compound; method; result
P-62m CaP(10-10) on Pn-3m SiC2N4(110); r2SCAN+rVV10 with HSE06 band edges; "valence-band offset (CaP minus SiC2N4) 2.23 eV; conduction-band offset (CaP minus SiC2N4) -2.31 eV"
R-3m LiCoO2(0001) on P312 SrGeTeO6(0001); r2SCAN+rVV10 with HSE06 band edges; "valence-band offset (LiCoO2 minus SrGeTeO6) 2.58 eV; conduction-band offset (LiCoO2 minus SrGeTeO6) 1.59 eV"
cubic sodium sulfide (110)/cubic calcium telluride (100) heterointerface; r2SCAN+rVV10 with HSE06 band edges; "valence-band offset (Na2S minus CaTe) -1.59 eV; conduction-band offset (Na2S minus CaTe) -0.0249 eV"
monoclinic lanthanum disilicate (011)/columbite calcium metaniobate (110) heterointerface; r2SCAN+rVV10 with HSE06 band edges; "valence-band offset (La2Si2O7 minus CaNb2O6) 1.38 eV; conduction-band offset (La2Si2O7 minus CaNb2O6) 3.05 eV"